- AlSiP (P3m1), -4.5% biaxial strain in the (0001) plane, other dimensions held: PBEsol strain energy 61.68 meV per atom, direction-averaged in-plane stress σip (positive for tension) -11.66 GPa